First-principles data

crystal & symmetry & system & method & remark & result \\
\hline
hydroxylated monoclinic ZrO2(-111) with 4.5 bridging OH/nm² & - & reaction O-H* + SiH(NMe2)3 → O-SiH(NMe2)2* + HNMe2 (first ligand exchange), 1.33 nm² supercell & HSE06-D3(BJ)//r2SCAN+rVV10 & r2SCAN+rVV10 missed its lab check on barriers; a more strongly bound state lies off this path & activation barrier (from the adsorbed state) 0.53 eV \\
diamond cubic Si & Fd-3m & Te on Si's site, in its lowest form at each charge & r2SCAN & - & relaxation volume (charge +1, Fermi level at the valence band top) 12.8 Å³; relaxation volume (charge +1, Fermi level at the conduction band bottom) 10.0 Å³; slope of the formation energy with tensile biaxial strain in the (001) plane (charge +1, Fermi level at the valence band top) -98 meV/%; slope of the formation energy with tensile strain under uniaxial stress along [110] (charge +1, Fermi level at the valence band top) -46 meV/% \\
Ir_i in amorphous Zr41Si11N48 & - & seeded in the largest open-volume sites and relaxed, site-averaged & PBEsol on r2SCAN geometries & not checked against measurements; a learned potential made the glass & solution energy (against bulk Ir) -0.13 eV \\
HfO2/SiO2 on Si(001) (model 2) & - & Hf atom (bonded to 7 O at 2.02 to 2.79 Å; 4.2 Å into the amorphous HfO2 from the SiO2/HfO2 interface nearest the channel's upper face) in a stack & HSE06 & one small model of the interface & intrinsic-atomic-orbital (IAO) charge of Hf (ground state) 1.58 e \\
gaseous Mo(CO)5(PH3) & - & name: pentacarbonyl(phosphine)molybdenum & binary-encounter-Bethe (BEB) theory on Hartree-Fock orbitals with an ωB97M-V threshold & not checked against measurements; Hartree-Fock's electronic state may differ from DFT's & total electron-impact ionization cross section at 8 eV 0.0785 Å²; total electron-impact ionization cross section at 10 eV 1.26 Å²; total electron-impact ionization cross section at 12 eV 2.36 Å²; total electron-impact ionization cross section at 15 eV 3.92 Å²; total electron-impact ionization cross section at 20 eV 7.48 Å²; total electron-impact ionization cross section at 30 eV 14.4 Å² \\
gaseous InCl(NH2)⁻ & - & singlet, anion of: amidochloroindium & ωB97X-D3(BJ) & - & Hirshfeld charge on the In atom -0.06 e; Hirshfeld charge on the Cl atom -0.53 e; Hirshfeld charge on the amido ligand -0.41 e \\
gas-phase dissociative electron attachment e⁻ + BCl2(NMe2) → BCl(NMe2)⁻ + Cl & - & - & CCSD(T)//ωB97X-D3(BJ) & not checked against measurements & thermochemical threshold energy at 0 K 4.51 eV \\
m-ZrO2 (P21/c) with Ce on 12.5% of cation sites, dopants filling adjacent cation planes in turn normal to the polar-phase b axis & - & unstrained Zr28Ce4O64 supercell & r2SCAN+rVV10 & - & effective coordination number of Ce 6.7; mean bond length of Ce 2.263 Å; effective coordination number of Zr 6.7; mean bond length of Zr 2.148 Å; effective coordination number of O 3.4; mean bond length of O 2.160 Å \\
Co native oxide surface model: wurtzite CoO(0001), 5.7 OH/nm², all bridging & - & reaction O-H* + Hf(OiPr)4 → O-Hf(OiPr)3* + iPrOH (Hf(OiPr)4 = tetraisopropoxohafnium), surface cell area 1.40 nm² & optB88-vdW//r2SCAN+rVV10 & r2SCAN+rVV10 missed its lab check on barriers; includes a rearrangement of the surface; this method nearly closes the oxide's gap & activation barrier (from the adsorbed state) 0.47 eV \\
CaCu5-type YCu5 & P6/mmm & averaged over orientations, single crystal with fully diffuse surfaces & r2SCAN + a Boltzmann size-effect model & not checked against measurements; its bulk resistivity comes from a calculation that missed its lab check & thin-film resistivity at 295 K (5 nm thick) 20.6 μΩ cm; thin-film resistivity at 295 K (10 nm thick) 15.3 μΩ cm; thin-film resistivity at 295 K (20 nm thick) 12.4 μΩ cm; thin-film resistivity at 295 K (50 nm thick) 10.7 μΩ cm \\
low-density amorphous InGaZnO4 (5.24 g/cm³) & - & O vacancy holding one H (charge +1) & r2SCAN & not checked against measurements; a learned potential made the glass; without the cell's charged background, about 0.2 eV higher per unit of positive charge; with the core hole its sign may differ; some sites aren't minima in HSE06; some sites include a lasting rearrangement of the glass & initial-state O 1s binding-energy shift (averaged over the O within 4 Å of the defect, relative to the same atoms without it, mean over 24 sites) 0.09 eV; initial-state O 1s binding-energy shift (averaged over the O within 4 Å of the defect, relative to the same atoms without it, lowest of 24 sites) -0.38 eV; initial-state O 1s binding-energy shift (averaged over the O within 4 Å of the defect, relative to the same atoms without it, highest of 24 sites) 0.24 eV \\
amorphous MoO3 with 4.1 OH per nm² (a model of molybdenum's native oxide) & - & reaction OH* + AcOH → OAc* + H2O (AcOH = acetic acid), 1.46 nm² cell & HSE06-D3(BJ)//r2SCAN+rVV10 & not checked against measurements; one patch of a glass that a learned potential made & reaction energy (from the separated reactants to the adsorbed products) -0.42 eV; reaction energy (from the separated reactants to the separated products) 0.06 eV; desorption energy of the gaseous product 0.48 eV \\
glassy Si3N4 & - & reaction Si-N + H2S → Si-SH + H-N of one molecule with one Si-N bond, single typical site: bond length 1.65 Å, Si under attack with 4 N neighbors, departing N with 2 Si neighbors and a bond angle of 129° & PBE0-D3(BJ) on r2SCAN+rVV10 geometries & a learned potential made the glass & computed gap of the cell at Γ (before the molecule comes) 5.17 eV; computed gap of the cell at Γ (with the molecule beside it, before it reacts) 5.05 eV \\
monoclinic P21/c Hf0.5Zr0.5O2 doped with 6.25% Ce on the cation sites & - & epitaxially strained to the (001) plane of the polar phase at +1% biaxial strain, in its own lowest-energy orientation, single Hf15Zr15Ce2O64 SQS & HSE06 on r2SCAN+rVV10 geometries & not checked against measurements & computed band gap (counting any defect levels) 4.09 eV \\
In-Ga-Zn oxide (amorphous, 1:2:1 metal atomic ratio) & - & O atom (bonded to 2 In and 1 Ga; 3.98 Å from the defect) at an O vacancy holding one H (charge +1; as H on metal; the missing O was bonded to 1 In and 2 Ga; nearest metals Ga at 1.9 Å, In at 2.0 Å, Ga at 2.9 Å, In at 3.1 Å and Zn at 3.3 Å) & r2SCAN & not checked against measurements; a learned potential made the glass; includes a lasting rearrangement of the glass; without the cell's charged background, about 0.2 eV higher per unit of positive charge; with the core hole its sign may differ & initial-state O 1s binding-energy shift (relative to its element's mean in the defect-free film) -0.51 eV; initial-state O 1s binding-energy shift (relative to the same atom without the defect) -0.13 eV \\
C solute in an interstitial site of the asymmetric Σ17 (61.9°) (1 -5 5)/(-7 -1 1) grain boundary of bcc Mo & - & rank 41 among 64 sites, lowest MLIP energy first, solute density 0.71 nm⁻² & LAK + Landauer transport & the same calculation in r2SCAN missed its lab check on pure metals' clean boundaries; may depend on the cell's size & specific resistance added to the clean boundary's 0.045 fΩ m²; specific resistance 1.07 fΩ m²; mean electron reflection probability (incident from the (1 -5 5) grain) 54.1 %; mean electron reflection probability (incident from the (-7 -1 1) grain) 56.8 %; Landauer conductance per area 0.5184 ×10¹⁵ S/m² \\
Al(N(CH3)2)2Cp adsorbed on Al-terminated θ-CuAl2(001) & - & - & detailed balance with unit sticking on RPBE//rev-vdW-DF2 & the same calculation in rev-vdW-DF2 missed its lab check on binding energies & log10 of the desorption rate constant in s⁻¹ (200 °C) 10.8; log10 of the desorption rate constant in s⁻¹ (300 °C) 12.5; log10 of the desorption rate constant in s⁻¹ (400 °C) 13.6 \\
gas-phase negative ion formation via e⁻ + CF3COF → CF2CFO⁻ + F & - & parent molecule: trifluoroacetyl fluoride & B2GP-PLYP-D3(BJ)//ωB97X-D3(BJ) & not checked against measurements & thermochemical threshold energy at 0 K 2.82 eV \\
substitutional Ta on the Ga site at the 180° domain wall lying in the (10-10) plane of wurtzite GaN & - & IDB*-type inversion domain wall (zigzag), defect in the +2 charge state, areal defect density 1/99 Å⁻², flat-wall migration & r2SCAN+rVV10 & not checked against measurements & barrier for the same area of wall without the defect 3.439 eV \\
(0001) face of bare ruthenium & - & ordered monolayer of the amine C12H27N (R-NH2 → RNH2*, R = dodecyl), 3.97 molecules/nm², 1 per cell & rev-vdW-DF2 & this kind of calculation missed its lab check; such tilts were far too large & tilt of the tails from the surface normal 47 degrees \\
α-cristobalite SiO2(101) with an F coverage of 4.9 nm⁻² & - & reaction Si* + F* + CF3COOH(g) → Si(CF3COO)* + HF(g) at a top Si atom (originally bonded to 3 O and 1 F), 1.63 nm² supercell & r2SCAN+rVV10 & not checked against measurements & reaction energy of the ligand's uptake 0.55 eV \\
acid hydrolysis of the Si–N bond in the silicon nitride cluster model Si(OH)3-NH2 by H3O⁺ in aqueous solution & - & associative attack at 1 molar etchant, with 4 more water molecules included explicitly & ωB97M-V/SMD//B3LYP-D4 & this method missed its lab check & electronic energy of the reactant complex relative to the separated reactants -80.1 kJ/mol; electronic energy of the first transition state relative to the separated reactants (Si-O forms) -76.4 kJ/mol; electronic energy of the first intermediate relative to the separated reactants (adduct) -96.1 kJ/mol; electronic energy of the second transition state relative to the separated reactants (H transfer) -78.5 kJ/mol; electronic energy of the second intermediate relative to the separated reactants (adduct) -88.0 kJ/mol; electronic energy of the third transition state relative to the separated reactants (Si-N breaks) -62.9 kJ/mol \\
gaseous RhF2 & - & name: rhodium difluoride & PBE0-D3(BJ)//ωB97X-D3(BJ) & the doublet is spin-contaminated, so the true gap may differ much & electronic energy of the doublet relative to the quartet 0.40 eV \\
Sn-doped antipolar o-HfO2 (Pbca) with Sn on 6.25% of cation sites and 3.12% of O sites vacant without charge compensation & - & zero stress, one Hf30Sn2O62 special quasirandom structure (SQS) & HSE06 on r2SCAN+rVV10 geometries & not checked against measurements & computed band gap (counting any defect levels) 3.76 eV \\
Rh2Si & Pnma & (110) surface orientation, in-plane transport direction orthogonal to [1-10], no grain boundaries, purely diffuse surface scattering & r2SCAN + a Boltzmann size-effect model & not checked against measurements; its bulk resistivity comes from a calculation that missed its lab check & square-wire resistivity at 295 K (5 nm wide) 60.6 μΩ cm; square-wire resistivity at 295 K (10 nm wide) 51.0 μΩ cm; square-wire resistivity at 295 K (20 nm wide) 46.4 μΩ cm \\
(Ca, Hf)-codoped w-AlN with Ca on 16.7% and Hf on 16.7% of cation sites & - & (0001) film, equibiaxial strain -1%, one SQS realization, cell contents Al32Ca8Hf8N48 & r2SCAN & the same calculation in r2SCAN+rVV10 missed its lab check & electromechanical coupling kt² 7.0 % \\
MoSi2 & I4/mmm & brittle cleavage parallel to the (101) crystallographic plane, C11b, Si termination on both faces, layer spacing 0.98 Å at the cleavage plane & r2SCAN & - & density of broken bonds 51.8 per nm²; longitudinal elastic stiffness along the plane's normal 449 GPa \\
interstitial O in amorphous In-Ga oxide (In:Ga = 1:2) & - & at a site where it rests at charge 0 as a peroxide ion, with O bonded to Ga at 1.82 Å, and O bonded to Ga at 1.81 Å, Ga at 2.22 Å & HSE06 (relaxed in HSE06) & a learned potential made the glass; not checked against measurements, and a related check on crystals missed; one site in one model; includes a lasting rearrangement of the glass; a lower form of another sort isn't counted & transition level below conduction band (0/-1) 0.79 eV; transition level below conduction band (-1/-2) 2.22 eV; transition level above valence band (0/-1) 2.12 eV; transition level above valence band (-1/-2) 0.68 eV \\
Sc-doped layered hexagonal GaN (41.7% of cation sites, layers held flat) & - & wz (0001) in-plane lattice, ε_∥ = 0%, 1 SQS, Ga28Sc20N48 & LDA & not checked against measurements & lattice constant a 3.303 Å; lattice constant c 4.702 Å \\
InN & P6_3mc & substitutional Zr solute on the In site at the (0001) growth fault (I1), in the q = +1 charge state & r2SCAN & not checked against measurements & segregation energy (on the site nearest the fault plane, negative if bound, from the side of the polar fault on which the guest's energy is lower) 0.043 eV; segregation energy (on the lowest site near the fault, negative if bound, from the side of the polar fault on which the guest's energy is lower) 0.004 eV \\
bare copper(111) & - & reaction HfI4 → HfI3* + I* at a full inhibitor layer of 3-hexyne (bound by hexyne → C6H9* + ½ H2; 2.7 per nm²), in-plane cell area 1.48 nm², pressure of the gas 10 Pa & transition-state theory on r2SCAN+rVV10 & not checked against measurements; the inhibitors move aside, over an unknown barrier; the product can fall back, so it assumes a further step that takes 1 s; with estimated vibrations & log10 of the net rate per site in s⁻¹, ignoring competing reactions (150 °C) -0.9; log10 of the net rate per site in s⁻¹, ignoring competing reactions (250 °C) -2.2; log10 of the net rate per site in s⁻¹, ignoring competing reactions (350 °C) -4.0 \\
Sn-doped 3C-SiC (F-43m) with 6.25% of the C sites substituted (3.0×10²¹ cm⁻³) & - & neutral dopants arranged periodically, fixed undoped r2SCAN cell, without spin-orbit interaction & r2SCAN & not checked against measurements; the doped cell is a semimetal; the valence band edge is ill-defined & computed mean energy of the lowest impurity band in the gap (above the valence band edge) 0.43 eV; computed bottom of the lowest impurity band in the gap (above the valence band edge) 0.20 eV; computed top of the lowest impurity band in the gap (above the valence band edge) 1.04 eV; filling of the lowest impurity band in the gap 100 %; share on Sn of the lowest impurity band in the gap 35 %; share on Sn's neighbors of the lowest impurity band in the gap 22 % \\